Computed values

Crystal	Space group	System	Theory	Remark	Result
W	Im-3m	ordered alloy with Cd on 1 of 16 W sites, neutral W15Cd cell of symmetry Pm-3m, in tension along [100], other stresses relaxed	DFT (r2SCAN)	-	true stress in tension at 15% strain 23.7 GPa; true stress in tension at 17.5% strain 24.1 GPa; true stress in tension at 18.8% strain 23.7 GPa; true stress in tension at 20% strain 21.3 GPa
ZrAl3	I4/mmm	D0_23, relaxed tension along [100]	RPBE	-	true stress in tension at 1% strain 1.75 GPa; true stress in tension at 2.5% strain 4.30 GPa; true stress in tension at 5% strain 8.17 GPa; true stress in tension at 7.5% strain 11.5 GPa; true stress in tension at 10% strain 14.3 GPa
VAl3	I4/mmm	tI8 D0₂₂, stretched along [001] under uniaxial stress	DFT (r2SCAN)	run without spin, though a magnetic state lies lower at the highest stress; past the first instability in r2SCAN	true stress in tension at 17.5% strain 30.1 GPa; true stress in tension at 20% strain 31.6 GPa; true stress in tension at 22.5% strain 32.5 GPa; true stress in tension at 25% strain 32.9 GPa; true stress in tension at 27.5% strain 32.8 GPa; true stress in tension at 30% strain 32.2 GPa
Ti5Si3	P6_3/mcm	Mn5Si3-type, uniaxial tension along [0001], other stress components relaxed	DFT (r2SCAN)	run without spin, though a magnetic state lies lower at the highest stress; past the first instability in r2SCAN	true stress in tension at 25% strain 25.4 GPa; true stress in tension at 27.5% strain 24.1 GPa
Ru	P6_3/mmc	ordered alloy with rhodium at a site fraction x = 1/16 on the ruthenium sublattice, charge-neutral Ru15Rh cell with P-6m2 symmetry, under [0001] uniaxial tensile stress, remaining stresses zero	RPBE	-	true stress in tension at 11.1% strain 36.1 GPa; true stress in tension at 12.5% strain 35.8 GPa; true stress in tension at 15% strain 35.0 GPa
Ti2AlC	P6_3/mmc	MAX phase, tensile loading along [10-10] under uniaxial-stress conditions	DFT (r2SCAN)	-	true stress in tension at 1% strain 2.96 GPa; true stress in tension at 2.5% strain 7.15 GPa; true stress in tension at 5% strain 13.4 GPa; true stress in tension at 7.5% strain 18.7 GPa; true stress in tension at 10% strain 23.1 GPa; true stress in tension at 12.5% strain 26.4 GPa
NiSi	Pnma	MnP-type structure, axes b < a < c, in uniaxial strain normal to (010), lateral lattice held	DFT (r2SCAN)	not well converged with the k-mesh, so an early peak may not be real; past the first instability in r2SCAN	true stress in tension at 15% strain 27.7 GPa; true stress in tension at 18% strain 30.4 GPa; true stress in tension at 21% strain 32.5 GPa; true stress in tension at 24% strain 33.9 GPa; true stress in tension at 27% strain 35.0 GPa; true stress in tension at 30% strain 35.9 GPa
HfB2	P6/mmm	AlB2-type, uniaxial tension along [0001], other stress components relaxed	DFT (r2SCAN)	-	true stress in tension at 15% strain 44.8 GPa; true stress in tension at 17.5% strain 48.8 GPa; true stress in tension at 20% strain 52.0 GPa; true stress in tension at 22.5% strain 54.6 GPa; true stress in tension at 25% strain 56.7 GPa; true stress in tension at 27.5% strain 58.0 GPa